{"formula": "a-SiOCN containing 11 at.% H (Si40O40N18C10H14 cell)", "case": "one He atom, at one cell's bottleneck, in a ring of 8 Si, 2 C, 1 N and 5 O atoms, centred 2.14 Å from the nearest atom of the undisturbed glass, closest contact He to H 2.19 Å", "xc": "r²SCAN+rVV10", "remark": "not checked against measurements; the glass is a bond-switching model", "energy barrier for permeation from the gas phase to the highest saddle point on the most favourable path through the glass [eV]": 0.29, "diffusion energy barrier ΔE_diff (top of the easiest pathway through the glass, with the lowest-energy site as zero) [eV]": 0.33, "zero-point vibrational energy correction to the permeation barrier height [eV]": 0.04}
{"formula": "amorphous Nb2O5 network", "case": "one Kr atom, at one cell's bottleneck, in a ring of 7 Nb and 7 O atoms, centred 1.97 Å from the nearest atom of the undisturbed glass, closest contact Kr to O 2.72 Å", "xc": "rev-vdW-DF2 on r²SCAN+rVV10 geometries", "remark": "not checked against measurements; a learned potential made the glass; bonds of the glass change", "energy barrier for permeation from the gas phase to the highest saddle point on the most favourable path through the glass [eV]": 3.00, "diffusion energy barrier ΔE_diff (top of the easiest pathway through the glass, with the lowest-energy site as zero) [eV]": 2.39}
{"formula": "amorphous SnO2 network", "case": "one Kr atom, at one cell's bottleneck, in a ring of 6 Sn and 6 O atoms, centred 1.59 Å from the nearest atom of the undisturbed glass, closest contact Kr to O 2.48 Å", "xc": "rev-vdW-DF2 on r²SCAN+rVV10 geometries", "remark": "not checked against measurements; a learned potential made the glass; bonds of the glass change; a lower path may be missing", "energy barrier for permeation from the gas phase to the highest saddle point on the most favourable path through the glass [eV]": 6.03, "diffusion energy barrier ΔE_diff (top of the easiest pathway through the glass, with the lowest-energy site as zero) [eV]": 3.43}
{"formula": "amorphous Sc2O3", "case": "one H2 molecule, at one cell's bottleneck, in a ring of 3 Sc and 3 O atoms, centred 1.83 Å from the nearest atom of the undisturbed glass, closest contact H to O 1.87 Å", "xc": "r²SCAN+rVV10", "remark": "not checked against measurements; a learned potential made the glass; bonds of the glass change; for the intact gas, which may also react with the glass", "energy barrier for permeation from the gas phase to the highest saddle point on the most favourable path through the glass [eV]": 2.03, "diffusion energy barrier ΔE_diff (top of the easiest pathway through the glass, with the lowest-energy site as zero) [eV]": 1.36, "zero-point vibrational energy correction to the permeation barrier height [eV]": 0.21}
{"formula": "amorphous GeSe2", "case": "one CO2 molecule", "xc": "r²SCAN on r²SCAN+rVV10 geometries", "remark": "not checked against measurements; a learned potential made the glass; in some cells counted from a lower form of the glass, or the top is approximate, as no saddle converged", "activation energy for permeation, from the gas phase to the top of the easiest path through the glass (median of 5 cells) [eV]": 0.74, "median of E_TS − E_min for diffusion over 5 cells (TS: highest point of the easiest path through the glass, min: lowest-energy site) [eV]": 0.88}
{"formula": "amorphous SiO2 with one OH group per six Si atoms (Si36O75H6 model)", "case": "one NH3 molecule, at one cell's bottleneck, in a ring of 11 Si and 11 O atoms, centred 2.21 Å from the nearest atom of the undisturbed glass, closest contact H to O 2.02 Å", "xc": "r²SCAN on r²SCAN+rVV10 geometries", "remark": "not checked against measurements; the glass is a bond-switching model; a lower path may be missing", "energy barrier for permeation from the gas phase to the highest saddle point on the most favourable path through the glass [eV]": 0.58, "diffusion energy barrier ΔE_diff (top of the easiest pathway through the glass, with the lowest-energy site as zero) [eV]": 1.28}
{"formula": "amorphous HfAl2O5 network", "case": "one Ar atom, at the bottleneck in one periodic cell, closest contact 2.43 Å between Ar of the gas and O of the glass, opening centred 1.09 Å from the nearest atom of the undisturbed structure", "xc": "PBE0-D3(BJ) on r²SCAN+rVV10 geometries", "remark": "not checked against measurements; a learned potential made the glass; bonds of the glass change; one of the path's saddles is unconfirmed, so the barrier may be too low", "energy barrier for permeation from the gas phase to the highest saddle point on the most favourable path through the glass [eV]": 5.38, "diffusion energy barrier ΔE_diff (top of the easiest pathway through the glass, with the lowest-energy site as zero) [eV]": 3.58}
{"formula": "amorphous As2Se3", "case": "one NH3 molecule, at one cell's bottleneck, centred 1.48 Å from the nearest atom of the undisturbed glass, closest contact H to Se 2.31 Å", "xc": "PBE0-D3(BJ) on r²SCAN+rVV10 geometries", "remark": "not checked against measurements; a learned potential made the glass; one of the path's saddles is unconfirmed, so the barrier may be too low; a lower path may be missing", "energy barrier for permeation from the gas phase to the highest saddle point on the most favourable path through the glass [eV]": 0.52, "diffusion energy barrier ΔE_diff (top of the easiest pathway through the glass, with the lowest-energy site as zero) [eV]": 1.09}
{"formula": "amorphous TiSi2O6", "case": "one Kr atom", "xc": "r²SCAN+rVV10", "remark": "not checked against measurements; a learned potential made the glass", "activation energy for permeation, from the gas phase to the top of the easiest path through the glass (median of 5 cells) [eV]": 1.97, "E_top − E_gas for permeation, ZPE included (highest point of the easiest path through the glass above the free-gas level, 5-cell median) [eV]": 1.99}
{"formula": "amorphous Y2Si2O7 network", "case": "one Ar atom, at one cell's bottleneck, in a ring of 2 Y, 3 Si and 5 O atoms, centred 1.6 Å from the nearest atom of the undisturbed glass, closest contact Ar to O 2.55 Å", "xc": "rev-vdW-DF2 on r²SCAN+rVV10 geometries", "remark": "not checked against measurements; a learned potential made the glass; bonds of the glass change; a lower path may be missing", "energy barrier for permeation from the gas phase to the highest saddle point on the most favourable path through the glass [eV]": 3.00, "diffusion energy barrier ΔE_diff (top of the easiest pathway through the glass, with the lowest-energy site as zero) [eV]": 2.42}
{"formula": "SiOₓ glass (x = 1.75, simulated as Si40O70)", "case": "one N2 molecule", "xc": "r²SCAN+rVV10", "remark": "not checked against measurements; the glass is a bond-switching model", "activation energy for permeation, from the gas phase to the top of the easiest path through the glass (median of 5 cells) [eV]": 0.98, "E_top − E_gas for permeation, ZPE included (highest point of the easiest path through the glass above the free-gas level, 5-cell median) [eV]": 1.03, "median of E_TS − E_min for diffusion over 5 cells (TS: highest point of the easiest path through the glass, min: lowest-energy site) [eV]": 1.29, "activation energy for diffusion with ZPE correction (peak of the most favourable route through the glass, measured from the lowest-energy site, median across 5 cells) [eV]": 1.33}
{"formula": "amorphous Ta2O5 network", "case": "one Kr atom, at one cell's bottleneck, in a ring of 6 Ta and 6 O atoms, centred 1.67 Å from the nearest atom of the undisturbed glass, closest contact Kr to O 2.55 Å", "xc": "r²SCAN+rVV10", "remark": "not checked against measurements; a learned potential made the glass; bonds of the glass change; the energy may include a settling of the glass", "energy barrier for permeation from the gas phase to the highest saddle point on the most favourable path through the glass [eV]": 3.43, "diffusion energy barrier ΔE_diff (top of the easiest pathway through the glass, with the lowest-energy site as zero) [eV]": 2.91, "zero-point vibrational energy correction to the permeation barrier height [eV]": 0.02}
{"formula": "amorphous Na2Si2O5", "case": "one triplet O2 molecule, at one cell's bottleneck, in a ring of 1 Na, 5 Si and 6 O atoms, centred 1.99 Å from the nearest atom of the undisturbed glass, closest contact O to Na 2.40 Å", "xc": "rev-vdW-DF2 on r²SCAN+rVV10 geometries", "remark": "not checked against measurements; a learned potential made the glass; bonds of the glass change; the search can miss sites where the gas takes an electron or reacts", "energy barrier for permeation from the gas phase to the highest saddle point on the most favourable path through the glass [eV]": 1.34, "diffusion energy barrier ΔE_diff (top of the easiest pathway through the glass, with the lowest-energy site as zero) [eV]": 1.30}
{"formula": "amorphous Ga2O3 network", "case": "one Ne atom, at one cell's bottleneck, in a ring of 4 Ga and 4 O atoms, centred 2.03 Å from the nearest atom of the undisturbed glass, closest contact Ne to O 2.20 Å", "xc": "PBE0-D3(BJ) on r²SCAN+rVV10 geometries", "remark": "not checked against measurements; a learned potential made the glass", "energy barrier for permeation from the gas phase to the highest saddle point on the most favourable path through the glass [eV]": 2.47, "diffusion energy barrier ΔE_diff (top of the easiest pathway through the glass, with the lowest-energy site as zero) [eV]": 2.04}
{"formula": "amorphous CaMgSi2O6 network", "case": "one He atom, at one cell's bottleneck, in a ring of 2 Ca, 1 Mg, 1 Si and 4 O atoms, centred 1.98 Å from the nearest atom of the undisturbed glass, closest contact He to Ca 2.15 Å", "xc": "PBE0-D3(BJ) on r²SCAN+rVV10 geometries", "remark": "not checked against measurements; a learned potential made the glass", "energy barrier for permeation from the gas phase to the highest saddle point on the most favourable path through the glass [eV]": 0.66, "diffusion energy barrier ΔE_diff (top of the easiest pathway through the glass, with the lowest-energy site as zero) [eV]": 0.61}
{"formula": "amorphous WO3 network", "case": "one He atom", "xc": "r²SCAN on r²SCAN+rVV10 geometries", "remark": "not checked against measurements; a learned potential made the glass; its cells are open ones, with large voids; in some cells the top is approximate, as no saddle converged, or the barrier is only a lower bound for its path, or a lower path may be missing", "activation energy for permeation, from the gas phase to the top of the easiest path through the glass (median of 3 cells) [eV]": 0.00}